DFT results

Compound; Symmetry; Case; Functional; Remark; Result
cubic Ge; Fd-3m, #227; substitutional As on the Ge site at the 90° Shockley partial dislocation, Burgers vector 1/6⟨112⟩, line along ⟨110⟩, glide plane (111), core structure: glide set, with the double-period reconstruction, one defect per 16.1 Å of line; HSE06 on r2SCAN geometries; "not checked against measurements; an electronic state is unsure"; "equilibrium charge state q at the dislocation core for E_F = E_VBM + E_g/2 1 e; thermodynamically stable defect charge state in bulk, midgap Fermi level 1 e; (+1/-1) transition level above the bulk valence band maximum for the defect at the dislocation core 0.56 eV"
interstitial Cu in amorphous SiBCN containing 8% H; -; E_F at midgap; r2SCAN+rVV10 on r2SCAN geometries; "not checked against measurements; the glass is a bond-switching model; no lower charge was tried; the guest binds to a flaw of the glass in some cells"; thermodynamically stable charge state -1 e
excess Rh atom in non-crystalline Si3N4; -; E_F at midgap; r2SCAN+rVV10 on r2SCAN geometries; "not checked against measurements; a learned potential made the glass; no lower charge was tried; the guest binds to a flaw of the glass in some cells"; thermodynamically stable charge state -1 e
Sb interstitial in hydrogenated amorphous silicon nitride (a-SiN:H, 20 at.% H); -; E_F at midgap; PBEsol on r2SCAN geometries; "not checked against measurements; the glass is a bond-switching model; no lower charge was tried; the guest binds to a flaw of the glass in some cells"; thermodynamically stable charge state -1 e
an extra Cu atom in amorphous SiOₓ with x = 1.5; -; Fermi level at mid-gap; DD-PBE0 on r2SCAN geometries; "not checked against measurements; the glass is a bond-switching model"; thermodynamically stable charge state 1 e
Si; Fd-3m; Sb on Si's site at the perfect screw dislocation, Burgers vector 1/2⟨110⟩, line along ⟨110⟩, core structure: glide set, reconstructed with a double period, one defect per 15.4 Å of line; HSE06 on r2SCAN geometries; not checked against measurements; "equilibrium charge state q at the dislocation core for E_F = E_VBM + E_g/2 1 e; thermodynamically stable defect charge state in bulk, midgap Fermi level 1 e"
hexagonal AlN; P6_3mc, #186; substitutional Ga on the Al site at a mixed-type threading dislocation with b = a + c, b = (1/3)⟨11-23⟩, u = [0001], gliding on (1-100), lowest-energy core of those found, linear defect density 1/(10.0 Å); HSE06 on r2SCAN geometries; not checked against measurements; "equilibrium charge state q at the dislocation core for E_F = E_VBM + E_g/2 0.00 e; thermodynamically stable defect charge state in bulk, midgap Fermi level 0.00 e; (0/-2) transition level above the bulk valence band maximum for the defect at the dislocation core 3.43 eV"
extra cesium atom in fluorosilicate glass (SiOF) with F content of 7%; -; E_F at midgap; HSE06 on r2SCAN geometries; "not checked against measurements; the glass is a bond-switching model"; thermodynamically stable charge state 1 e
interstitial Mg atom in organosilicate glass (SiCOH) with CH3:Si = 1:1; -; E_F at midgap; r2SCAN+rVV10 on r2SCAN geometries; "not checked against measurements; the glass is a bond-switching model"; thermodynamically stable charge state 2 e
excess Mo atom in non-crystalline Al2O3; -; E_F at midgap; r2SCAN+rVV10 on r2SCAN geometries; "not checked against measurements; a learned potential made the glass; a higher charge may be more stable"; thermodynamically stable charge state 3 e
excess Ba atom in non-crystalline InGaZnO4; -; E_F at midgap; r2SCAN meta-GGA; "not checked against measurements; a learned potential made the glass"; thermodynamically stable charge state 2 e
extra calcium atom in amorphous SiOₓ where x = 1.5; -; E_F at midgap; HSE06 on r2SCAN geometries; "not checked against measurements; the glass is a bond-switching model"; thermodynamically stable charge state 2 e
excess Na atom in non-crystalline MgAl2O4; -; E_F at midgap; r2SCAN+rVV10 on r2SCAN geometries; "not checked against measurements; a learned potential made the glass"; thermodynamically stable charge state 1 e
single Pb impurity in porous organosilicate glass (SiCOH) with methyl groups numbering two-thirds of the Si atoms; -; E_F at midgap; r2SCAN meta-GGA; "not checked against measurements; the glass is a bond-switching model; a higher charge may be more stable"; thermodynamically stable charge state 1 e
an extra Mg atom in amorphous Al3O3N; -; Fermi level at mid-gap; HSE06 on r2SCAN geometries; "not checked against measurements; a learned potential made the glass"; thermodynamically stable charge state 2 e
excess Ga atom in non-crystalline AlN; -; E_F at midgap; r2SCAN+rVV10 on r2SCAN geometries; "not checked against measurements; a learned potential made the glass"; thermodynamically stable charge state 1 e